Computed values

When orthorhombic GeTe₃ (Pmm2) is calculated with hybrid DFT (HSE06), the theoretical band gap is 0.0 eV. We ran hybrid DFT (HSE06) on rhombohedral palladium telluride Pd₂Te₃ (R-3m) and found that its theoretical band gap is 0.0 eV. We ran hybrid DFT (HSE06) on tetragonal In₂TeS₄ (I4/m) and found that its theoretical band gap is 2.4 eV. We ran hybrid DFT (HSE06) on cubic calcium lead fluoride CaPbF₆ (Fm-3m) and found that its theoretical band gap is 6.0 eV. We ran G0W0 with spin-orbit coupling on tetragonal silver magnesium gallium sulfide AgMg₂GaS₄ (I-42m) and found that its theoretical band gap is 3.7 eV. We ran evGW0 on MgSn2O5 (Cmcm) and found that its theoretical band gap is 4.7 eV. We ran DFT (r2SCAN) on rhombohedral lutetium bismuth oxide LuBi₃O₆ (R-3) and found that its theoretical band gap is 2.8 eV. When MgHfF6 (Fm-3m) is calculated with DFT (r2SCAN), the theoretical band gap is 8.4 eV. We ran DFT (r2SCAN) on tetragonal lithium copper telluride LiCuTe (P4/nmm) and found that its theoretical band gap is 1.6 eV. We ran hybrid DFT (HSE06) on MgZnSe2 (P-4m2) and found that its theoretical band gap is 2.9 eV. We ran hybrid DFT (HSE06) on HgZn3Te4 (I-42m) and found that its theoretical band gap is 1.6 eV. When Ca3Y4O9 (R32) is calculated with r2SCAN+rVV10, the theoretical band gap is 4.3 eV. When Rb2KSbF6 (Fm-3m) is calculated with hybrid DFT (HSE06), the theoretical band gap is 5.2 eV. When orthorhombic intermetallic Ca₃Pd (Pnma) is calculated with DFT (r2SCAN), the theoretical band gap is 0.0 eV. We ran hybrid DFT (HSE06) on Nd2(CN2)3 (C2/m) (remark: 4f levels left out) and found that its theoretical band gap is 3.6 eV. When trigonal Sb₃Te₂Se (P-3m1) is calculated with hybrid DFT (HSE06), the theoretical band gap is 0.0 eV.